Simulation summary

1. magnesium zinc oxide MgZn3O4 (space group P21/m), neutral V_{O} (next to 6 Zn), pure-element reservoirs, 32-atom supercell: DFT (PBEsol) ΔEf 4.19 eV
2. Fe2PtAl3 (space group P4/mmm), neutral Al vacancy (14-fold site), 24-atom cell, from the pure elements: DFT-LDA (remark: doubtful: it includes the strain energy of another functional's geometry) ΔEf 4.26 eV
3. Y4Pd3Cu (space group Pmm2), neutral Pd interstitial, 32-atom cell, from the pure elements: HSE06 hybrid DFT (remark: doubtful: it includes the strain energy of another functional's geometry) ΔEf -0.29 eV
4. silver bismuth tungsten oxide AgBiW2O8 (space group C2/m), neutral H_{i}, pure-element reservoirs, 24-atom supercell: DFT (PBEsol) ΔEf 0.48 eV